Simulation summary

| Compound | Space group | System | Theory | Remark | Result |
|---|---|---|---|---|---|
| MFM capacitor at V = 0 (film: Pca21 Hf0.5Zr0.5O2 (001), both electrodes: Mo (110)) | - | 8 cation planes thick, ordered alloy, bcc Mo strained to fit the film, abrupt single-domain model, polarization counted from cubic fluorite, with W in place of the metal of the electrode's first plane at its top interface, at the top electrode | r2SCAN+rVV10 | this method missed its lab check; includes any change in the interface's bonding | electron barrier with polarization pointing away from the electrode minus that with it pointing toward the electrode -0.49 eV; effective electrode screening length (λ_eff) -0.038 angstrom |
| gas-phase dissociative electron attachment e⁻ + IrCp(vtms) → Ir(vtms) + Cp⁻ | - | vtms: vinyltrimethylsilane | ωB97M-V//ωB97X-D3(BJ) | not checked against measurements | 0 K thermochemical limit for the reaction 2.47 eV |
| C | Fd-3m | Al-vacancy complex, μ_tot(q = -2) = 1 μB, μ_tot(q = -3) = 0 μB | DD-r2SCAN | an unsure charge correction | triple acceptor level (2-/3-) above Ev 3.77 eV; triple acceptor level (2-/3-) below Ec 1.82 eV |
| clean (10-10) surface of wurtzite ZnO | - | Zn atom (in C2H5Zn; bonded to C, and to O of the surface) of the adsorbed product of the step ZnEt2 → ZnEt* + Et*, θ = 0.75 nm⁻² | r2SCAN ΔSCF on r2SCAN+rVV10 geometries | not checked against measurements; the product may have lower forms | Zn 2p3/2 core-level shift vs. Zn bonded to 2 C in gas-phase diethylzinc -0.80 eV; initial-state part of the Zn 2p3/2 shift (relative to Zn bonded to 2 C in gaseous ZnEt2) 0.49 eV; final-state (screening) part of the Zn 2p3/2 shift (relative to Zn bonded to 2 C in gaseous ZnEt2) -1.29 eV |
| Sc/H co-substituted polar orthorhombic Hf0.5Zr0.5O2, Sc at 3.12% of the cation sublattice and H at 1.56% of the anion sublattice | - | mechanically free, single SQS configuration Zr16Hf15ScO63H, uniform polarization flip, spacer layers turn polar and polar layers turn into spacers | r2SCAN+rVV10 | another path to the same state is lower | volume per cation at the transition state 35.77 Å^3; calculated bandgap energy (at the transition state) 4.85 eV |
| bare Mo(110) | - | C atom (bonded to 3 C and Ru; one of 2 alike) of intact adsorbed (2,4-dimethylpentadienyl)(ethylcyclopentadienyl)ruthenium, coverage 0.89 per nm² | r2SCAN on r2SCAN+rVV10 geometries | partly dissociated, with a bond stretched by over 18% | ground-state QTAIM charge of C -0.03 e; Bader charge on C in the core-hole state, including the charge of the hole -1.20 e; gain in QTAIM electron population of the adsorbate due to the core hole (exaggerates the charge transfer) 0.79; highest minus lowest initial-state C 1s core-level shift (CLS) among like atoms 0.12 eV |
| SiHI2 adsorbed on Si-terminated NbSi2(10-12) precovered with 7.8 CH3O per nm² | - | 1.53 nm² cell | RPBE//rev-vdW-DF2 | the same calculation in rev-vdW-DF2 missed its lab check on clean surfaces; the surface itself rearranges; includes a transfer of charge that depends on the cell, and is probably overstated | formation energy w.r.t. HI(g) + SiH4(g) + H2(g) -0.49 eV |
| ordered Hf0.5Zr0.5O2 | Pc | Ta substitutional on Hf, polar orthorhombic phase, Hf and Zr in alternate (001) planes, charge 0, spin 1/2, about C1 symmetry, nucleus: Zr with 7 O at 2.04 to 2.26 Å, 3.46 Å from the atom with the most spin | DD-PBE0 on HSE06 geometries | - | integrated spin magnetization in the atom's Voronoi volume 0.009 electrons |
| regular Si-Si bond with added OH near the interface of SiO2 on Si0.75Ge0.25(001) strained to Si | - | depth in Si0.75Ge0.25 = 1.6 Å, relative to interface 1 | r²SCAN | one site in one model; shallow levels aren't counted; a lower structure may be missing | thermodynamically stable charge state for all Fermi levels in the Si0.75Ge0.25 gap 1 e |
| SiH2Cl2* dissociation into SiHCl2* and H* on Si-terminated CoSi2(111) with 9.0 preadsorbed Cl atoms per nm² | - | periodic surface cell of 1.12 square nanometres | rev-vdW-DF2 | this method missed its lab check on clean surfaces' barriers; the surface itself rearranges; the layer rearranges into a higher form than its reference, and a lower one may exist; may include a further rebuilding of the surface; a lower path may have been missed | barrier height from the adsorbed reactant to the transition state 2.12 eV; Ea,rev (from separately adsorbed products) 1.33 eV; saddle-point energy with respect to the gaseous reactant 1.85 eV |
| gaseous SiHI2NHC(CH3)3 | - | - | ωB97X-D3(BJ) | - | μ_tot 2.85 D |
| α-cristobalite SiO2(101) with 4.9 single silanols per nm² | - | reaction O-SiH(NMe2)(OH)* + H2O → O-SiH(OH)2* + HNMe2 (co-reactant's ligand exchange; following O-H* + SiH(NMe2)3 → O-SiH(NMe2)2* + HNMe2 and then O-SiH(NMe2)2* + H2O → O-SiH(NMe2)(OH)* + HNMe2; the grafted Si is bonded to one O of the surface), 1.63 nm² cell | r2SCAN+rVV10 | - | calculated thin-slab band gap including surface states before the reaction 5.22 eV; calculated band gap of the thin slab at the transition state (surface states included) 5.99 eV; calculated band gap of the thin slab after the reaction step (surface states included, any gas-phase product removed) 6.63 eV |
| InGaZnO4 quenched into the amorphous state at 270 K ps⁻¹ | - | O atom (bonded to 1 In, 2 Ga and 1 Zn; 2.53 Å from the defect) at an O vacancy with one H 4.0 Å away (charge +1; as H on metal; the missing O was bonded to 1 In and 2 Zn; the metals nearest to the vacant site are Zn at 1.8 Å, In at 2.2 Å, Zn at 2.3 Å, In at 2.8 Å and Ga at 3.1 Å) | HSE06 on r2SCAN geometries | such values missed their lab check; a learned potential made the glass; includes a lasting rearrangement of the glass | oxygen-17 quadrupolar coupling C_Q 1.75 MHz |
| amorphous InZnO_x (In/Zn = 5/1) | - | In atom (bonded to 5 O; 3.43 Å from the defect) at an O vacancy holding one H (charge +1; as H on metal; the missing O was bonded to 4 In; nearest metals In at 2.0 Å, In at 2.4 Å, In at 2.4 Å, In at 2.9 Å and In at 3.4 Å) | HSE06 on r2SCAN geometries | such values missed their lab check, which had only other elements; a learned potential made the glass | ¹¹⁵In quadrupolar coupling constant C_Q 205 MHz |
| gas-phase dissociative ionization e⁻ + P(NH2)(OtBu)2 → P(OtBu)2 + NH2⁺ + 2 e⁻ | - | - | ωB97M-V//ωB97X-D3(BJ) | not checked against measurements | 0 K thermochemical limit for the reaction 14.75 eV |
| non-crystalline In–Ga–Zn oxide with [In]:[Ga]:[Zn] = 1:3:6 | - | Zn atom (bonded to 4 O; 4.00 Å from the defect) at interstitial H (charge +1; as a hydroxyl; nearest metals Zn at 2.5 Å, Zn at 2.5 Å, Zn at 2.6 Å, Ga at 3.1 Å and In at 3.6 Å) | r²SCAN | not checked against measurements; a learned potential made the glass; includes a lasting rearrangement of the glass; without the cell's charged background, about 0.2 eV higher per unit of positive charge; with the core hole its sign may differ | initial-state chemical shift of the Zn 1s binding energy from its mean in the defect-free film -0.37 eV; Zn 1s BE shift (initial state only, same atom, defective minus pristine) -0.09 eV |
| polar orthorhombic (Pca21) Hf0.5Zr0.5O2 with Ga on 12.5% of the cation sites and compensating vacancies on 3.12% of the O sites | - | clamped to the polar phase's (001) plane at 0% biaxial strain, in its own lowest orientation, one quasi-random Hf14Zr14Ga4O62 cell | LDA | not checked against measurements | shortest cell edge in the pseudocubic setting 4.975 angstrom; intermediate pseudocubic lattice parameter 5.013 angstrom; longest cell edge in the pseudocubic setting 5.192 angstrom |
| amorphous In-Ga-Zn oxide (In:Ga:Zn = 1:2:1) | - | O atom (bonded to 2 In and 2 Ga; 2.37 Å from the defect) at an O vacancy with two H 2.2 and 4.7 Å away (charge +2; as one H on metal and a hydroxyl; the missing O was bonded to 2 In, 1 Ga and 1 Zn; the metals nearest to the vacant site are Zn at 2.0 Å, Ga at 2.1 Å, In at 2.5 Å, In at 2.9 Å and Ga at 3.2 Å) | r²SCAN | not checked against measurements; a learned potential made the glass; without the cell's charged background, about 0.2 eV higher per unit of positive charge; with the core hole its sign may differ | initial-state chemical shift of the O 1s binding energy from its mean in the defect-free film 0.37 eV; O 1s BE shift (initial state only, same atom, defective minus pristine) 0.39 eV |
| Eu-doped polar orthorhombic HfO2 (Pca2₁) with Eu on 6.25% of cation sites and charge-compensating vacancies on 1.56% of O sites | - | mechanically free, single SQS configuration Hf30Eu2O63, uniform polarization flip, spacer layers turn polar and polar layers turn into spacers | HSE06 on r2SCAN+rVV10 geometries | another path to the same state is lower; 4f levels left out | calculated bandgap energy (at the transition state) 5.09 eV |
| Al7BN8 | Cm | Ba on Al's site, an ordered alloy, on the 4b site with 4 N neighbours at a mean 1.90 Å | DD-RSH-CAM | a lower state may be missing; this method missed its lab check on levels | zero-phonon transition energy for electron capture by the q = 0 defect 3.79 eV; Franck-Condon shift dFC for capture of an electron by a center of charge 0 0.78 eV; mean phonon energy Eph for capture of an electron by the 0 charge state 77 meV; S (Huang–Rhys, lower bound) for e⁻ capture at q = 0 10.0; classical activation energy for non-radiative electron capture by a centre of charge 0 2.93 eV; emission peak energy for radiative electron capture in charge state 0 3.02 eV |
| Si2H6* → SiH3SiH2* + H* on the Si-terminated Mo3Si(110) surface with 3.0 CO/nm² preadsorbed | - | periodic surface cell of 1.35 square nanometres | harmonic transition-state theory on RPBE//rev-vdW-DF2 | the saddle has no imaginary mode on a rigid slab | log10 of the reactive sticking coefficient at 300 °C, neglecting site blocking by the layer -0.1 |
| amorphous GaZnO_x (Ga/Zn = 5/1) | - | O atom (bonded to 2 Ga and 1 Zn; 3.36 Å from the defect) at interstitial H (charge -1; as a hydroxyl; nearest metals Ga at 2.4 Å, Ga at 2.5 Å, Ga at 2.6 Å, Ga at 2.6 Å and Ga at 2.9 Å) | LAK on r2SCAN geometries | such values missed their lab check; a learned potential made the glass; metals trap two of the electrons; includes a lasting rearrangement of the glass | oxygen-17 quadrupolar coupling C_Q 4.72 MHz |
| indium phosphide InP | - | Nb substitutional on In, μ_tot(q = +2) = 0 μB, μ_tot(q = +1) = 1 μB | HISS | this method missed its lab check | double donor level (2+/+) above Ev 0.20 eV; double donor level (2+/+) below Ec 1.53 eV |
| CHOH adsorbed on Rh(111) precovered with 1.3 acac per nm² | - | 1.57 nm² cell, acac: acetylacetonate | rev-vdW-DF2 | this method missed its lab check on clean surfaces; the clean surface's cell may differ in width | change in adsorption energy relative to the clean surface (positive = weaker binding) -0.28 eV |
| [Bi(C6H4O7)(H2O)3]- in aqueous media | - | distorted pentagonal pyramidal, singlet, ligand bound by 1 alcohol O and 2 carboxyl O; ligand, in any protonation state: citrate | ωB97M-V/SMD//B3LYP-D4 with no outer waters | - | IAO net charge q(Bi) 1.75 e; intrinsic atomic orbital charge on the citrate ligand -3.00 e; mean IAO partial charge on the H₂O ligands 0.08 e; most positive IAO partial charge among the hydrogen atoms 0.425 e |
| adsorbed Pt monomer on compressively strained Ir(111) (3%, biaxial) | - | - | r2SCAN+rVV10 | not checked against measurements | Ed (hopping, easiest direction) 0.286 eV |
| rearranged form of bare monoclinic HfO2(001), then modified (added HCl: 0.9 per nm²) | - | recoil ejection of Cl from the surface, Cl bonded to 2 Hf atoms of the slab and 0.86 Å lower than the highest atom, initial velocity along the outward normal, 1.06 nm² supercell, T = 0 K | RPBE on r2SCAN geometries | not checked against measurements | energy required to fully detach neutral Cl without re-optimisation of any atomic positions 5.30 eV |
| non-crystalline In–Ga–Zn oxide with [In]:[Ga]:[Zn] = 2:1:2 | - | In atom (bonded to 5 O; 2.73 Å from the defect) at interstitial H (charge +1; as a hydroxyl; nearest metals In at 2.5 Å, In at 2.5 Å, In at 2.7 Å, Zn at 3.0 Å and In at 3.3 Å) | LAK on r2SCAN geometries | such values missed their lab check, which had only other elements; a learned potential made the glass | ¹¹⁵In quadrupolar coupling constant C_Q 192 MHz |
| all-amorphous Al2O3-on-InGaZn4O7 stack | - | Zn atom (bonded to 4 O at 1.94 to 2.14 Å; 2.8 Å from the defect's centre; 0.4 Å into the amorphous InGaZn4O7 from the interface) at an O vacancy with added F (charge +1; 1.0 Å into the amorphous InGaZn4O7 from the interface) in a stack | HSE06 ΔSCF | atoms' shifts narrowly missed their lab check; one small model of the interface; includes a wider rearrangement of the stack | Zn 2p binding energy shift with respect to the same atom without the defect 0.84 eV |
| rutile TiO2 | P42/mnm | Rh on Ti's site, net spin 3 μB at charge +2 and 2 μB at charge +1 | HISS | depends on the cell's size; such values missed their lab check | effective phonon energy ħΩ in charge state +2, along the +2/+1 configuration coordinate 35 meV; E_rel (q = +1, from the q = +2 geometry) 0.80 eV; Huang–Rhys factor S for relaxation in charge state +1 from the geometry of charge state +2 22; effective phonon energy ħΩ in charge state +1, along the +2/+1 configuration coordinate 28 meV; spectral width of the emission at T = 0 K (e⁻ capture, initial q = +2) 0.41 eV |
| gallium arsenide GaAs | - | pair made of an O substitutional on As and a Si substitutional on Ga, charge +2, Cs symmetry, atom: the defect's O, with 1 Si and 1 Ga as neighbours | r²SCAN | - | bond angle θ(Si-O-Ga) 135 ° |
| zinc-blende GaP | F-43m | S on P's site next to a vacancy of Ga, charge 0, spin 1, about C3v symmetry | r2SCAN on HSE06 geometries | - | total spin population on the Ga atoms 0.15 electrons; total spin population on the P atoms 1.84 electrons; total spin population on the S atoms 0.01 electrons |